Computed values

clean NiSi(010) (Pnma setting, b the shortest axis), surface Ni atom (bonded to 4 Si, and to Cl of the adsorbate; 0.2 Å above the adsorbate-free surface's top heavy atom; one of 2 alike) beside intact adsorbed SiMeCl3, adsorbed at a surface density of 0.89 × 10¹⁴ per cm²
functional: r²SCAN+rVV10
remark: the thin slab distorts; the surface is metastable, as it has a lower form; at best metastable, as a reacted form is lower
shortest Ni–Si bond: 2.24 Å
distance from Ni to its farthest bonded Si neighbor: 2.37 Å
nickel–chlorine bond distance to the adsorbate: 2.34 Å